Calculated properties

## the gas-phase dissociation NbO(NH2)3 → NbO(NH2)2 + NH2
CCSD(T)//ωB97X-D3(BJ) results
remark: not checked against measurements; some of this molecule's thresholds have a large triples correction; a structure keeps a stray imaginary mode
ΔE$_{diss}$(0 K): 4.02 eV

## gas-phase dissociation Si(NMe2)2(OiPr) → Si(NMe2)2 + OiPr
r2SCAN-D4//ωB97X-D3(BJ) results
remark: not checked against measurements
ΔE$_{diss}$(0 K): 3.04 eV

## gas-phase dissociation Rh(Me-amd)(C2H4) → Rh(Me-amd) + C2H4, Me-amd: N,N'-dimethylacetamidinato
B2GP-PLYP-D3(BJ)//ωB97X-D3(BJ) results
remark: not checked against measurements; a ground state's spin is unsure; spin-contaminated
ΔE$_{diss}$(0 K): 2.25 eV

## reaction TeOBr$_2$(g) → TeBr$_2$(g) + O(g)
CCSD(T)//ωB97X-D3(BJ) results
remark: not checked against measurements
ΔE$_{diss}$(0 K): 3.62 eV

## reaction SeH(NCO)(g) → Se(NCO)(g) + H(g)
r2SCAN-D4//ωB97X-D3(BJ) results
remark: not checked against measurements
ΔE$_{diss}$(0 K): 2.92 eV

## gas-phase dissociation Ru(tBu-dad) → Ru + tBu-dad, tBu-dad: 1,4-di-tert-butyl-1,4-diazabutadiene
PBE0-D3(BJ)//ωB97X-D3(BJ) results
remark: not checked against measurements; a ground state's spin is unsure; an atom's spin-orbit lowering may be too small
ΔE$_{diss}$(0 K): 2.39 eV

## gas-phase dissociation FeCp → Fe + Cp
PBE0-D3(BJ)//ωB97X-D3(BJ) results
remark: not checked against measurements; a ground state's spin is unsure
ΔE$_{diss}$(0 K): 2.68 eV

## the gas-phase dissociation InH2(NH2) → InH2 + NH2
ωB97M-V//ωB97X-D3(BJ) results
remark: not checked against measurements
ΔE$_{diss}$(0 K): 3.30 eV

## reaction TaClBr$_2$(g) → TaClBr(g) + Br(g)
r2SCAN-D4//ωB97X-D3(BJ) results
remark: not checked against measurements; a ground state's spin is unsure
ΔE$_{diss}$(0 K): 4.17 eV

## gas-phase dissociation HfMeCl3 → HfMeCl2 + Cl
ωB97M-V//ωB97X-D3(BJ) results
remark: not checked against measurements
ΔE$_{diss}$(0 K): 5.42 eV

## the gas-phase dissociation NiPr → (CH3)2CN + H, parent molecule: isopropylnitrene
PBE0-D3(BJ)//ωB97X-D3(BJ) results
remark: not checked against measurements
ΔE$_{diss}$(0 K): 1.18 eV

## the gas-phase dissociation VI → V + I
CCSD(T)//ωB97X-D3(BJ) results
remark: not checked against measurements; includes a large, rough spin-orbit shift; a ground state's spin is unsure
ΔE$_{diss}$(0 K): 2.79 eV

## gas-phase dissociation SbCl2(NMe2) → SbCl2 + NMe2
r2SCAN-D4//ωB97X-D3(BJ) results
remark: not checked against measurements
ΔE$_{diss}$(0 K): 2.17 eV

## gas-phase dissociation SiH2(OMe2) → SiH2 + Me2O
ωB97M-V//ωB97X-D3(BJ) results
remark: not checked against measurements
ΔE$_{diss}$(0 K): 0.83 eV

## gas-phase dissociation BCl2(SMe) → BCl2 + SMe
B2GP-PLYP-D3(BJ)//ωB97X-D3(BJ) results
remark: not checked against measurements
ΔE$_{diss}$(0 K): 4.39 eV

## gas-phase dissociation PH2(NHMe) → PH2 + NHMe
ωB97M-V//ωB97X-D3(BJ) results
remark: not checked against measurements
ΔE$_{diss}$(0 K): 3.09 eV

## reaction Bi(OH)₃(g) → Bi(OH)₂(g) + OH(g)
r2SCAN-D4//ωB97X-D3(BJ) results
remark: not checked against measurements
ΔE$_{diss}$(0 K): 3.33 eV

## the gas-phase dissociation RhF2Cl → RhF2 + Cl
CCSD(T)//ωB97X-D3(BJ) results
remark: not checked against measurements
ΔE$_{diss}$(0 K): 1.98 eV

## reaction TaHF$_2$(g) → TaF$_2$(g) + H(g)
ωB97M-V//ωB97X-D3(BJ) results
remark: not checked against measurements; a ground state's spin is unsure
ΔE$_{diss}$(0 K): 3.24 eV

## the gas-phase dissociation RuO2Cl2 → RuO2Cl + Cl
ωB97M-V//ωB97X-D3(BJ) results
remark: not checked against measurements
ΔE$_{diss}$(0 K): 2.26 eV

## gas-phase dissociation FeCp(OH) → FeCp + OH
r2SCAN-D4//ωB97X-D3(BJ) results
remark: not checked against measurements; a ground state's spin is unsure
ΔE$_{diss}$(0 K): 4.45 eV

## the gas-phase dissociation TiHF2 → TiF2 + H
B2GP-PLYP-D3(BJ)//ωB97X-D3(BJ) results
remark: not checked against measurements
ΔE$_{diss}$(0 K): 2.68 eV

## the gas-phase dissociation MgH(vinyl) → MgH + C2H3
r2SCAN-D4//ωB97X-D3(BJ) results
remark: not checked against measurements
ΔE$_{diss}$(0 K): 2.76 eV

## gas-phase dissociation CMe → C + CH3
r2SCAN-D4//ωB97X-D3(BJ) results
remark: not checked against measurements
ΔE$_{diss}$(0 K): 3.64 eV